Experiment gives AlSb (F-43m) a formation enthalpy of -12.034 kcal/mol (298 K). When wurtzite AlSb (from an initial WZ structure) is calculated with WC, the ΔE_f is -0.13 eV/atom.
When GeHfO8TiZr (space group I-4) is calculated with PBE, the directionally averaged hole effective mass (harmonic mean) is 2.148 mₑ.